Computed values

MgMnVS4 in No. 44 by r2SCAN meta-GGA (remark: metallic, and in good metals electrons carry most of the heat) => ratio of bulk modulus to shear modulus 3.25, P-wave velocity V_P 5.89 km s⁻¹, transverse sound velocity 2.75 km s⁻¹, v_m 3.10 km s⁻¹, Debye temperature 344 K, minimum lattice thermal conductivity 0.88 W/m-K
Ti3Fe2Ru in No. 123 by r2SCAN meta-GGA (remark: metallic, and in good metals electrons carry most of the heat) => ratio of bulk modulus to shear modulus 1.62, P-wave velocity V_P 6.32 km s⁻¹, transverse sound velocity 3.68 km s⁻¹, v_m 4.08 km s⁻¹, Debye temperature 511 K, minimum lattice thermal conductivity 1.3 W/m-K
Na4ZnP6O18·6H2O in No. 2 by r2SCAN meta-GGA => ratio of bulk modulus to shear modulus 1.83, P-wave velocity V_P 4.88 km s⁻¹, transverse sound velocity 2.74 km s⁻¹, v_m 3.05 km s⁻¹, Debye temperature 407 K, minimum lattice thermal conductivity 1.2 W/m-K
Sc2MnRh3 in No. 65 by r2SCAN meta-GGA (remark: metallic, and in good metals electrons carry most of the heat) => ratio of bulk modulus to shear modulus 2.27, P-wave velocity V_P 5.57 km s⁻¹, transverse sound velocity 2.93 km s⁻¹, v_m 3.28 km s⁻¹, Debye temperature 390 K, minimum lattice thermal conductivity 1.0 W/m-K
Mg4PtAg2 in No. 166 by r2SCAN meta-GGA (remark: metallic, and in good metals electrons carry most of the heat) => ratio of bulk modulus to shear modulus 2.13, P-wave velocity V_P 4.17 km s⁻¹, transverse sound velocity 2.24 km s⁻¹, v_m 2.50 km s⁻¹, Debye temperature 279 K, minimum lattice thermal conductivity 0.68 W/m-K
Ga3AsS3 in Cm by r2SCAN meta-GGA => ratio of bulk modulus to shear modulus 1.60, P-wave velocity V_P 4.55 km s⁻¹, transverse sound velocity 2.65 km s⁻¹, v_m 2.94 km s⁻¹, Debye temperature 310 K, minimum lattice thermal conductivity 0.69 W/m-K
Sc4SiTe2Se in No. 10 by r2SCAN meta-GGA (remark: metallic, and in good metals electrons carry most of the heat) => ratio of bulk modulus to shear modulus 1.54, P-wave velocity V_P 5.31 km s⁻¹, transverse sound velocity 3.14 km s⁻¹, v_m 3.47 km s⁻¹, Debye temperature 364 K, minimum lattice thermal conductivity 0.80 W/m-K
Cu2P3O10 in No. 11 by r2SCAN meta-GGA => ratio of bulk modulus to shear modulus 2.09, P-wave velocity V_P 6.44 km s⁻¹, transverse sound velocity 3.49 km s⁻¹, v_m 3.89 km s⁻¹, Debye temperature 518 K, minimum lattice thermal conductivity 1.5 W/m-K
BaPd5Ge2 in No. 71 by r2SCAN meta-GGA (remark: metallic, and in good metals electrons carry most of the heat) => ratio of bulk modulus to shear modulus 2.52, P-wave velocity V_P 4.03 km s⁻¹, transverse sound velocity 2.05 km s⁻¹, v_m 2.30 km s⁻¹, Debye temperature 258 K, minimum lattice thermal conductivity 0.64 W/m-K
Mn4GaGe3 in No. 146 by r2SCAN meta-GGA (remark: metallic, and in good metals electrons carry most of the heat) => ratio of bulk modulus to shear modulus 1.71, P-wave velocity V_P 4.38 km s⁻¹, transverse sound velocity 2.51 km s⁻¹, v_m 2.79 km s⁻¹, Debye temperature 341 K, minimum lattice thermal conductivity 0.88 W/m-K
Sc2CoPtC in P4/mmm by r2SCAN meta-GGA (remark: metallic, and in good metals electrons carry most of the heat) => ratio of bulk modulus to shear modulus 2.00, P-wave velocity V_P 5.56 km s⁻¹, transverse sound velocity 3.05 km s⁻¹, v_m 3.40 km s⁻¹, Debye temperature 412 K, minimum lattice thermal conductivity 1.1 W/m-K
PdPtSe4 in P2/m by r2SCAN+rVV10 (remark: metallic, and in good metals electrons carry most of the heat) => ratio of bulk modulus to shear modulus 1.83, P-wave velocity V_P 3.41 km s⁻¹, transverse sound velocity 1.92 km s⁻¹, v_m 2.14 km s⁻¹, Debye temperature 233 K, minimum lattice thermal conductivity 0.54 W/m-K
CaZrO3 in Pbam by r2SCAN meta-GGA => ratio of bulk modulus to shear modulus 1.81, P-wave velocity V_P 7.88 km s⁻¹, transverse sound velocity 4.45 km s⁻¹, v_m 4.95 km s⁻¹, Debye temperature 625 K, minimum lattice thermal conductivity 1.7 W/m-K
ZnInGaTe2S2 in No. 1 by r2SCAN+rVV10 => ratio of bulk modulus to shear modulus 1.87, P-wave velocity V_P 3.68 km s⁻¹, transverse sound velocity 2.06 km s⁻¹, v_m 2.29 km s⁻¹, Debye temperature 227 K, minimum lattice thermal conductivity 0.48 W/m-K
ScNb6Sn6 in No. 191 by r2SCAN meta-GGA (remark: metallic, and in good metals electrons carry most of the heat) => ratio of bulk modulus to shear modulus 1.56, P-wave velocity V_P 5.33 km s⁻¹, transverse sound velocity 3.13 km s⁻¹, v_m 3.47 km s⁻¹, Debye temperature 373 K, minimum lattice thermal conductivity 0.84 W/m-K
ordered AgSn0.5Ge0.5Te2 in No. 42 by r2SCAN+rVV10 => ratio of bulk modulus to shear modulus 2.85, P-wave velocity V_P 2.96 km s⁻¹, transverse sound velocity 1.45 km s⁻¹, v_m 1.63 km s⁻¹, Debye temperature 153 K, minimum lattice thermal conductivity 0.33 W/m-K